First-principles data

elementary step SiIOCH(CH2N(CH3)2)(CH3)* → dmap* + SiI* on NiSi(111) with Ni/Si termination, dmap: 1-dimethylamino-2-propoxide | rev-vdW-DF2 (remark: close to its periodic image, so may depend on the cell's size; the barrier may be too low, as DFT didn't follow the whole path) | O–Si distance in the transition state, breaking bond: 2.16 angstrom | absolute value of the transition-state imaginary frequency, frozen slab: 25 cm-1 | q_ads(TS), net Bader charge: -0.76 e | change in forward activation energy on including zero-point energy: -0.02 eV
the reaction SiH2OCH3* → CH3O* + SiH2* on Si-terminated TaSi2(10-12) | rev-vdW-DF2 | O–Si distance in the transition state, breaking bond: 2.30 angstrom | absolute value of the transition-state imaginary frequency, frozen slab: 123 cm-1 | q_ads(TS), net Bader charge: -0.87 e | change in forward activation energy on including zero-point energy: -0.03 eV
the reaction SiCl3OH* → SiCl3* + OH* on Si-terminated Mo3Si(110) | rev-vdW-DF2 (remark: the barrier may be too low, as DFT didn't follow the whole path; DFT didn't follow the whole path) | O–Si distance in the transition state, breaking bond: 2.38 angstrom | absolute value of the transition-state imaginary frequency, frozen slab: 95 cm-1 | q_ads(TS), net Bader charge: -0.89 e | change in forward activation energy on including zero-point energy: -0.02 eV
elementary step SiIOCH(CH2N(CH3)2)(CH3)* → SiI* + dmap* over Si-terminated NiSi2(111), dmap: 1-dimethylamino-2-propoxide | rev-vdW-DF2 | O–Si distance in the transition state, breaking bond: 2.43 angstrom | absolute value of the transition-state imaginary frequency, frozen slab: 119 cm-1 | q_ads(TS), net Bader charge: -0.79 e | change in forward activation energy on including zero-point energy: -0.02 eV
the reaction SiOC(CH3)(CHC(CH3)(O))* → acac* + Si* on Mo(321), acac: acetylacetonate | rev-vdW-DF2 | O–Si distance in the transition state, breaking bond: 2.11 angstrom | absolute value of the transition-state imaginary frequency, frozen slab: 92 cm-1 | q_ads(TS), net Bader charge: -1.45 e | change in forward activation energy on including zero-point energy: -0.01 eV
the reaction SiI2OCH3* → CH3O* + SiI2* on Si-terminated NbSi2(10-12) | rev-vdW-DF2 | O–Si distance in the transition state, breaking bond: 2.75 angstrom | absolute value of the transition-state imaginary frequency, frozen slab: 9 cm-1 | q_ads(TS), net Bader charge: -0.93 e | change in forward activation energy on including zero-point energy: -0.02 eV